Simulation summary

formula & space group & system & theory & result & expt. \\
\hline
TlHoTe₂ & R3̄m & - & r2SCAN+rVV10 & density 7.66 g/cm³; energy above competing phases -53 meV/atom & density = 7.48 g/cm³ (α-NaFeO2 type, X-ray density) \\
InAlN2 & Pmc21 & interstitial P & the study of a defect (r2SCAN, against HSE06's band edges) & defect's formation energy in mid-gap, under the growth that favours it 4.74 eV; interstitial's formation energy in mid-gap, from its element 3.43 eV & - \\
TaFeSi & Pnma & compare: elements & RPBE & band gap in RPBE 0.00 eV & - \\
Ag8In3 & P21/m & (001) surface & r2SCAN & surface energy 0.75 J/m² & - \\
Sc₃TaN₄ & P6₃/mmc & rich: N & r2SCAN & surface energy of the lowest termination of the easiest face at the N-rich limit 2.03 J/m²; work function of the lowest termination of the easiest face at the N-rich limit 2.92 eV & - \\
Hf₂S(001) & C2/m & - & RPBE & adsorption energy of H by RPBE -0.71 eV; adsorption energy of OH by RPBE -1.83 eV; adsorption energy of H less that of OH by RPBE 1.12 eV & - \\
IrSb6O12 & R-3 & - & r2SCAN & magnetic moment 0.00 μB per atom & - \\
NdMgGa(0001) & P6̄2m & - & r2SCAN & surface energy 1.27 J/m² & - \\
V3CrC & C2/m & - & OFR2 & magnetic moment 0.00 μB per atom & - \\
CaBN & Cmcm & - & r2SCAN & bulk modulus 105 GPa & - \\
Cu2ZnGeTe4 & I-42m & - & r2SCAN+rVV10 & elongation of the equilibrium shape 1; flatness of the equilibrium shape 1.02; share of the equilibrium shape on its main form of face 30 %; mean surface energy of the equilibrium shape 0.53 J/m²; formation energy of a 5 nm particle -0.094 eV per atom; sphericity of the equilibrium shape 0.96 & - \\
γ-Ca₂SiO₄ & - & - & r2SCAN+U, at the excited state's structure & depth of Eu²⁺'s 5d level below the conduction band 0.93 eV & - \\
NiGeSb & P2₁/c & - & r2SCAN+rVV10 & shear modulus 58 GPa; Young's modulus 148 GPa & - \\
Co₂NiGe₂(013) & Pmma & - & r2SCAN & surface energy 1.65 J/m² & - \\
CdZnGeS4 & I-4 & - & r2SCAN & density 4.02 g/cm³; energy above competing phases 11 meV/atom; cohesive energy 3.26 eV/atom & - \\
SrGa12O19 & P63/mmc & - & r2SCAN & volume 10.4 Å³ per atom & - \\
Ca₅Sn₂(110) & Cccm & - & r2SCAN & surface energy 0.69 J/m² & - \\
CaIn & I4/mmm & - & r2SCAN+rVV10 & magnetic moment 0.00 μB per atom & - \\
Y2AuTe & Cmcm & - & r2SCAN & magnetic moment 0.00 μB per atom & - \\
CaCu₂SiSe₂S₂ & C2 & - & r2SCAN & formation energy -0.90 eV per atom & - \\
Sc₂O₂(SeO₃) & P2₁/c & (111̄)-oriented surface & r2SCAN & surface energy 0.78 J/m² & - \\
HfZrSb & I4/mmm & - & r2SCAN & bulk modulus 119 GPa & - \\
Nd₂O₂(O₂) & C2/m & - & r2SCAN & volume 14.6 Å³ per atom & - \\
BeSnSb₂ & I4̄2d & spin polarisation off & r2SCAN+rVV10 & density 5.54 g/cm³; cohesive energy 3.26 eV/atom & - \\